## MgMn6Al3As3 (P-6m2)
DFT-PBE results
volume: 14 Å³/atom

## ScAgGe (P-62m)
DFT-PBE results
remark: doubtful: it includes the strain energy of another functional's geometry
energy of formation: -0.6 eV/atom

## Zn5Se2Te3 (R3m)
PET-MAD-S 1.6 (machine-learned potential) results
lowest optical phonon at the zone centre (negative if imaginary): 34.12 cm⁻¹

## ZnMgCd2Cl8, 2D form
DFT-PBE results
ionization energy: 7.9 eV

## 3C-carborundum, indium substituting for silicon (InSi), on 1 of 27 sublattice sites
DFT (LDA) results
remark: doubtful: the moment doesn't fit the electron count, so bands are partly filled on this k-mesh
net spin moment of the cell: 0.769 μB
largest spin moment on one atom: 0.059 μB

## triclinic HfGeSi4N8 (P1, No. 1)
GFN1-xTB (tight binding) results
remark: doubtful
hole mass (harmonic mean over directions): 3.346 m_e

## monoclinic ordered MgSe0.75Te0.25 (010) (Cm, No. 8), thickness t = 8.6 Å
DFT (LDA) results
electron affinity: 3.6 eV

## Zr3Ti5N4 (Amm2), neutral N vacancy (next to 4 Ti and 2 Zr), 24-atom cell, from the pure elements
PET-OMat-S (machine-learned potential) results
defect formation energy: 4.1 eV

## monoclinic ordered Ge0.25Si0.75O2 (C2, No. 5), neutral oxygen-site vacancy (VO) (site 3 of 4), 24-atom host supercell, chemical potentials taken from the elemental phases
DFT-r2SCAN results
defect formation energy: 5.4 eV

## trigonal Nb6C2N (P312, No. 149)
PET-MAD-S 1.6 (machine-learned potential) results
transverse speed of sound in a polycrystal: 2.959 km/s
elastic Debye temperature: 411.7 K

## cubic LuCaNa3Se4 (P-43m, No. 215), neutral sodium-on-lutetium antisite (NaLu), 36-atom host supercell, chemical potentials taken from the elemental phases
DFT-r2SCAN results
remark: doubtful: it includes the strain energy of another functional's geometry
defect formation energy: 5.0 eV

## BaSrPI (R3m), (11-20) surface, 9.2 Å film
DFT (LDA) results
theoretical smallest direct gap: 1.188 eV

## monoclinic NaFeO2 (sodium ferrite) (C2/m, No. 12)
DFT-PBE results
largest spin moment on one atom: 3.687 μB
lab value: NaFeO2 (β, Pna21): ordered moment 4.2 μB (for Fe, 290 K)

## rhombohedral Ru4NbTaTi2 (R-3m, No. 166), tungsten substituting for niobium (WNb), on 1 of 4 sublattice sites
DFT-r2SCAN results
substitution energy: 1.3 eV

## monoclinic Ti3LaSi4 (Pm, No. 6)
DFT-PBE results
density of states within about 0.4 eV of the Fermi level: 0.637 states/eV per atom

## wurtzite aluminium nitride (11-20) (P63mc, No. 186), thickness t = 4.7 Å
DFT-PBE results
electron affinity: 3.2 eV
lab value: AlN (wurtzite, P63mc): electron affinity 1.9 eV (298 K)

## zinc-blende boron monoarsenide (110), thickness t = 5.1 Å
PET-OMat-S+D3(BJ) (machine-learned potential) results
surface energy: 1.9 J/m2

## monoclinic FeCrOs2Sb6As2 (Cm, No. 8)
DFT-PBEsol results
energy of formation: 0.0 eV/atom

## orthorhombic La4N2S3 (100) (Pnnm, No. 58), thickness t = 13.6 Å
HSE03 results
electron affinity: 2.4 eV

## monoclinic SnHfPb4Sb2O13 (Cm, No. 8)
DFT (LDA) results
mean electron mass: 0.31 m_e

## orthorhombic NiCoFe (010) (Imm2, No. 44), thickness t = 8.8 Å
DFT-PBE results
work function: 4.6 eV

## YNbSe4 (P2/m), W substituting for Nb, 1 in 4
DFT (LDA) results
remark: doubtful: it includes the strain energy of another functional's geometry
substitution energy: 1.8 eV

## monoclinic ordered Mg0.5Zn0.5Cl2 (C2/m, No. 12), 2D form, 2-layer-thick film
PBE+D3(BJ) results
ionization energy: 7.9 eV

## monoclinic ZrHfSe2Te2 (P2/m, No. 10), 2D form, 1 ML
DFT-r2SCAN results
work function: 5.0 eV